DFT results

With ωB97M(2)//PBE0-D3(BJ), we obtain for the gas-phase reaction Sn(NEtMe)4 → Sn(NEtMe)3 + NEtMe (remark: not checked against measurements) a bond dissociation enthalpy at 298 K of 248.0 kJ mol⁻¹.
With r²SCAN, we obtain for an O vacancy with added 2 F near the interface of amorphous Al2O3 on bixbyite In2O3(001) (5.2 Å into the amorphous Al2O3 from interface 1) (remark: one site in one model; a nearby site is lower; a lower state of another sort isn't counted; a lower structure may be missing; not checked against measurements) a defect passivation energy for atom exchange with F2 molecules at a mid-gap Fermi level in bixbyite-type In2O3 (negative when exothermic) of -7.72 eV and a passivation reaction energy (negative if exothermic) from 2 HF, releasing H2 (Fermi level at mid-gap of bixbyite In2O3) of -2.08 eV.